{"formula": "layered α-lithium aluminate", "xc": "QSGW with the vertex", "QP energy gap at the vertex-corrected QSGW level [eV]": 10.58, "lowest direct QP bandgap (QSGW incl. vertex correction) [eV]": 10.69}
{"formula": "RbLaSe2", "sg": "R-3m", "xc": "QSGW with the vertex", "QP energy gap at the vertex-corrected QSGW level [eV]": 3.76, "lowest direct QP bandgap (QSGW incl. vertex correction) [eV]": 4.16}
{"formula": "rhombohedral Rb2Al2As2O7", "sg": "R-3m", "xc": "QSGW with the vertex", "QP energy gap at the vertex-corrected QSGW level [eV]": 7.88, "lowest direct QP bandgap (QSGW incl. vertex correction) [eV]": 7.94}
{"formula": "B3 zinc oxide", "lab value": "band gap 3.27 eV (zinc blende)", "xc": "QSGW with the vertex", "QP energy gap at the vertex-corrected QSGW level [eV]": 3.75, "lowest direct QP bandgap (QSGW incl. vertex correction) [eV]": 3.75}